Computed values

Compound & Symmetry & Functional & Remark & Average sound velocity vm [km/s] & Highest acoustic velocity v_max over all propagation directions [km/s] & min. single-crystal sound speed (all directions) [km/s] & Longitudinal acoustic impedance of the polycrystalline aggregate [MRayl] & Cahill's glass limit of the phonon thermal conductivity at 300 K [W m-1 K-1] \\
\hline
BaSiO3 & Pbcm & r2SCAN+rVV10 & - & 3.29 & 6.30 & 2.45 & 26.0 & 0.95 \\
MoBO4 & I4_1/amd & r2SCAN & - & 5.40 & 11.70 & 2.58 & 48.5 & 1.66 \\
AgZnVO4 (silver zinc vanadium oxide) & Pc & PBEsol & - & 1.91 & 4.59 & 1.33 & 17.4 & 0.63 \\
Al3AsO6 & R-3 & r2SCAN+rVV10 & - & 3.11 & 9.37 & 1.94 & 24.2 & 1.27 \\
AcNi2Sn2 intermetallic & P2_1/m & PBEsol & metallic, and in good metals electrons carry most of the heat & 2.00 & 4.22 & 1.22 & 36.1 & 0.52 \\
BaP3 (barium phosphide) & C2/m & r2SCAN+rVV10 & - & 2.91 & 4.99 & 2.37 & 18.1 & 0.61 \\
FeAl3O6 (iron aluminum oxide) & R3 & r2SCAN+U & - & 6.29 & 10.40 & 5.11 & 43.2 & 1.72 \\
BiMg2AlO6 (bismuth magnesium aluminum oxide) & R3 & r2SCAN & - & 4.51 & 7.44 & 3.71 & 42.6 & 1.38 \\
TlSnSbSe3 & P63 & r2SCAN+rVV10 & - & 1.40 & 2.71 & 1.13 & 15.5 & 0.28 \\
Cu2ZnTiS4 & I-4 & r2SCAN & - & 2.76 & 5.59 & 2.01 & 21.8 & 0.73 \\
RbPaS3 (rubidium protactinium sulfide) & Pm-3m & r2SCAN+rVV10 & - & 2.88 & 5.81 & 2.08 & 23.4 & 0.57 \\
Rb5Au3S4 (rubidium gold sulfide) & C2 & PBEsol & - & 1.17 & 2.79 & 0.78 & 9.8 & 0.22 \\
Heusler Co2MnGa & Fm-3m & PBE & metallic, and in good metals electrons carry most of the heat & 3.43 & 6.70 & 2.13 & 51.6 & 1.13 \\
BeB2 (beryllium boride) & R3m & PBE & metallic, and in good metals electrons carry most of the heat & 7.02 & 16.51 & 4.11 & 26.6 & 1.89 \\
La3Y4Th4 intermetallic & I4/mmm & PBEsol & metallic, and in good metals electrons carry most of the heat & 1.96 & 3.33 & 1.39 & 25.0 & 0.36 \\
CsPd2Hg3 & P6/mmm & PBEsol & metallic, and in good metals electrons carry most of the heat & 1.33 & 3.40 & 0.82 & 28.6 & 0.34 \\
Re3OsN (rhenium osmium nitride) & P6_3mc & r2SCAN & metallic, and in good metals electrons carry most of the heat & 3.80 & 6.34 & 3.29 & 120.9 & 1.12 \\
UOs2Si2 (uranium osmium silicide) & I4/mmm & PBE & metallic, and in good metals electrons carry most of the heat & 2.85 & 5.09 & 2.00 & 64.6 & 0.78 \\
BiIrSe (bismuth iridium selenide) & Pca2_1 & r2SCAN & - & 2.75 & 4.56 & 2.30 & 53.8 & 0.63 \\
MnAlSb2O6 & P1 & r2SCAN+rVV10 & - & 2.27 & 6.70 & 1.48 & 20.1 & 0.79 \\
ordered Cs0.5Rb0.5PaSe3 & Fm-3m & r2SCAN & - & 2.41 & 4.78 & 1.76 & 23.3 & 0.44 \\
SrMnO2 (strontium manganese oxide) & R-3m & r2SCAN+U & - & 3.06 & 6.32 & 1.91 & 30.2 & 0.96 \\
ordered K0.5Na0.5CuO2 & Pmmn & r2SCAN+rVV10 & - & 2.13 & 8.51 & 1.31 & 16.8 & 0.81 \\
Ti2Pb2C (titanium lead carbide) & P6_3/mmc & PBE & metallic, and in good metals electrons carry most of the heat & 1.81 & 4.34 & 1.38 & 28.4 & 0.49 \\
Rb3(OH)3·2H2O & Pm & r2SCAN+rVV10 & - & 1.89 & 4.14 & 1.05 & 10.6 & 0.68 \\
NaMoF4 & C2/c & r2SCAN & - & 2.63 & 4.92 & 1.88 & 17.4 & 0.83 \\
TaNbN & Pca21 & PBEsol & metallic, and in good metals electrons carry most of the heat & 3.97 & 6.50 & 3.31 & 77.5 & 1.13 \\